{"compound": "monoclinic AgZnGaS3", "space_group": "Cm, monoclinic", "method": "PBEsol", "mean electron effective mass [electron masses]": 0.14}
{"compound": "tetragonal Hg2Cd5S7", "space_group": "I-4m2, tetragonal", "method": "Stillinger-Weber (force field)", "elastic constant C44 [GPa]": 40.38, "Poisson's ratio (Hill average)": 0.261, "longitudinal speed of sound in a polycrystal [km/s]": 4.432, "transverse speed of sound in a polycrystal [km/s]": 2.522, "elastic Debye temperature [K]": 285.8}
{"compound": "orthorhombic Sc4N2Te3", "space_group": "Pnma, orthorhombic", "system": "uniaxial [100] strain of +3%, laterally clamped", "method": "r2SCAN", "energy relative to the unstrained cell [meV/atom]": 6.725, "uniaxial stress, positive in tension [GPa]": 3.035}
{"compound": "stannite Cu2ZnSiTe4", "system": "uniaxial [110] strain of +3%, laterally clamped", "method": "r2SCAN", "computed smallest direct gap [eV]": 0.382, "measured": "unstrained Cu2ZnSiTe4 (stannite, I-42m): band gap 1.47 eV (300 K, direct)"}
{"compound": "orthorhombic B4P3Bi", "space_group": "Amm2, orthorhombic", "method": "SevenNet-l3i5 (machine-learned potential)", "shear modulus (Hill average) [GPa]": 98.31, "Young's modulus (Hill average) [GPa]": 236.6, "Poisson's ratio (Hill average)": 0.203, "longitudinal speed of sound in a polycrystal [km/s]": 7.097, "transverse speed of sound in a polycrystal [km/s]": 4.330, "elastic Debye temperature [K]": 595.6}
{"compound": "γ-InSe", "space_group": "R3m, rhombohedral", "method": "HSE06+D3", "volume [Å³ per atom]": 30}
{"compound": "tetragonal Ni3Pt5Si4", "space_group": "I-42m, tetragonal", "system": "I-42m atomic arrangement with 75% mixed pairs", "method": "r2SCAN", "formation energy [eV per atom]": -0.6}
{"compound": "monoclinic Ag2HgSiSe2Te2", "space_group": "Pm, monoclinic", "system": "uniaxial [001] strain of -2.4%", "method": "MACE-MPA-0 (machine-learned potential)", "energy relative to the unstrained cell [meV/atom]": 1.718, "uniaxial stress, positive in tension [GPa]": -0.746}
{"compound": "B2 IrAl", "space_group": "Pm-3m, cubic", "system": "at a pressure of 4 GPa", "method": "vdW-DF-cx", "volume [Å³ per atom]": 13}
{"compound": "HfPd4Sn3", "space_group": "R-3m", "system": "on the lattice of HfPd4Al3", "method": "PBEsol", "density of states within about 0.2 eV of the Fermi level [states/eV per atom]": 0.374}
{"compound": "monoclinic HfTi2Se6", "space_group": "C2/m, monoclinic", "method": "rev-vdW-DF2", "volume [Å³ per atom]": 23}
{"compound": "cubic YAgCuSn", "space_group": "F-43m, cubic", "method": "optPBE-vdW", "computed band gap [eV]": 0.0}
{"compound": "S", "space_group": "Cmme", "method": "optB88-vdW", "remark": "doubtful", "hole mass (harmonic mean over directions) [m_e]": 0.503}
{"compound": "orthorhombic Ti2Ga", "space_group": "Cmcm, orthorhombic", "method": "mBEEF", "computed band gap [eV]": 0.0}
{"compound": "tetragonal CrAu2Ni", "space_group": "I-4m2, tetragonal", "system": "at the lattice parameters of CrPt2Ni", "method": "PBEsol", "net magnetic moment [μB per atom]": 0.0}
{"compound": "tetragonal Cr2Rh3", "space_group": "I4/mmm, tetragonal", "system": "under +2.25% shear between [110] and [001]", "method": "LDA", "computed band gap [eV]": 0.0}